According to r2SCAN meta-GGA, an In atom (bonded to 5 O; 2.74 Å from the defect) at an O vacancy (charge +2; the missing O was bonded to 3 In; nearest metals In at 2.3 Å, In at 2.5 Å, In at 2.7 Å, In at 3.2 Å and Ga at 3.5 Å) in melt-quenched amorphous InGaZnO<sub>4</sub> (quench rate 270 K/ps) (remark: such values missed their lab check, which had only other elements; a learned potential made the glass) has a quadrupole coupling C_Q of ¹¹⁵In of -162 MHz and a field-gradient asymmetry η of 0.64.